| Crystal | Space group | Method | Average volume per atom [Å³/atom] |
|---|---|---|---|
| ordered Mg0.6Hg0.4S0.8Te0.2 | Imm2, #44 | PET-OMat-S (machine-learned potential) | 26.4 |